First-principles data

Compound, Case, Theory, Remark, O 1s XPS binding energy shift (initial-state approximation) referenced to the mean of all O sites in the defect-free film [eV], "O 1s BE shift (initial state only, same atom, defective minus pristine) [eV]"
low-density non-crystalline InGaZnO4 (mass density 5.53 g/cm³), "O atom (bonded to 1 In, 1 Ga and 2 Zn; to 2 In, 1 Ga and 1 Zn without the defect; 3.43 Å from the defect) at an O vacancy (charge +2; the missing O was bonded to 1 In, 1 Ga and 1 Zn; nearest metals Ga at 2.0 Å, Zn at 2.1 Å, In at 2.3 Å, Ga at 2.6 Å and Ga at 3.3 Å)", r²SCAN, "not checked against measurements; a learned potential made the glass; includes a lasting rearrangement of the glass; without the cell's charged background, about 0.2 eV higher per unit of positive charge; with the core hole its sign may differ", 0.28, 0.00